Computed values

Crystal, Space group, System, Functional, Remark, Result
zinc-blende AlAs, F-43m, "Cr on Al's site, charge -1, 4 unpaired electrons, no free-carrier scattering, 1e20 defects/cm³, 300 K, relaxation-time approximation", HSE06 (partly with r2SCAN force constants) + T-matrix and Boltzmann transport, "the same calculation in r2SCAN missed its lab check on dopants that give free carriers; the defect's scattering is probably a little low; leaves out scattering by the defect's spin or reorientation; from a small supercell, whose images affect the defect strongly; the force constants are rough", phonon frequency (below which 50% of the heat is carried) 3.0 THz; phonon mean free path (below which 50% of the heat is carried) 54 nm
non-crystalline In–Ga–Zn oxide with [In]:[Ga]:[Zn] = 2:1:2, -, "Ga atom (with a share of the trapped electrons; neighbours O at 1.85, 1.85 and 1.91 Å; nearest metal Zn at 2.72 Å; 1.6 Å from the defect) at an O vacancy (charge 0; the missing O was bonded to 1 In, 1 Ga and 1 Zn; nearest metals Ga at 1.6 Å, In at 1.6 Å, Zn at 2.0 Å, In at 3.3 Å and Zn at 3.4 Å)", LAK on r2SCAN geometries, such values missed their lab check; a learned potential made the glass, quadrupole coupling C_Q of ⁷¹Ga 11.0 MHz; field-gradient asymmetry η 0.70
Ir, "Fm-3m, cubic", "Mn_Ir + C_i defect complex, 108-site supercell, 4.32 Å apart, sharing 1 host neighbour, C beside 6 Ir", RPBE on rescaled r2SCAN geometries, not checked against measurements; the functionals find different magnetic states, binding energy (positive if they attract) 0.052 eV
NbP, "I41md, tetragonal", "free-standing (100) slab, 0.67 nm thick,, 4 atomic layers, with 2.6 N atoms/nm² adsorbed in an ordered layer on the top face, 300 K, current along [001]", PBEsol + non-self-consistent spin-orbit coupling on rescaled r2SCAN geometries, not checked against measurements; functionals differ widely on its moments, ballistic conductance per width 2.36 G₀/nm; ballistic conductance per cross-sectional area 0.275 ×10¹⁵ S/m²; ratio to the bulk's ballistic conductance per area 11.0; ratio to the bulk's conductivity (at the same constant relaxation time) 6.78; ratio to the clean film's ballistic conductance (along the same crystal direction) 1.03
quartz (SiO2), "P3221, trigonal", "Zr_{Si}–Cu_{i} complex, charge +2, spin 1/2, about C1 symmetry, nucleus: O with 1 Si at 1.66 Å, 1 Cu at 1.88 Å and 1 Zr at 2.06 Å, 1.88 Å from the atom with the most spin", r2SCAN on HSE06 geometries, in a test radical the isotropic part was over 25% off the all-electron value, isotropic ¹⁷O hyperfine coupling a -33.1 MHz; axial ¹⁷O hyperfine coupling b (A∥ = a + 2b) -15.7 MHz
non-crystalline In–Ga–Zn oxide with [In]:[Ga]:[Zn] = 5:1:3, -, "O atom (bonded to 2 In and 2 Zn at 2.01 to 2.22 Å), defect-free, quenched sample 6", HSE06 on r2SCAN geometries, such values missed their lab check; a learned potential made the glass, quadrupole coupling C_Q of ¹⁷O 2.49 MHz
bare Mo(110) slab, -, "one impact of a neutral 5 eV F atom, incident along the normal, on a line that passes 0.87 Å from Mo at the top and 0.84 Å from Mo 2.1 Å below the top, slab at 0 K, depths below the host's highest atom, negative above it", r2SCAN molecular dynamics, "one trajectory, not a mean", kinetic energy of the projectile (at 39.8 fs) 6.75 eV; kinetic energy of the projectile (at 47.3 fs) 6.84 eV; kinetic energy of the projectile (at 137.6 fs) 4.47 eV; kinetic energy of the projectile (at 261.5 fs) 3.74 eV; kinetic energy of the projectile (at 396.2 fs) 1.99 eV; kinetic energy of the projectile (at 596.7 fs) 0.61 eV
MoN, "Pnma, orthorhombic", Cd_{Mo}, RPBE on r2SCAN geometries, "not checked against measurements; the perfect host can distort, which makes this less sure", solution energy (against bulk Cd and bulk Mo) 3.23 eV